Calculated properties

- B impurity at the Σ9 (221)[1-10] symmetric tilt grain boundary in body-centered cubic Mo, one segregated atom for every 0.89 nm² of boundary: r2SCAN (remark: not checked against measurements) ΔE_seg,FS of an interstitial solute from bulk Mo, no solute repositioning after cleavage (negative if bound) -2.21 eV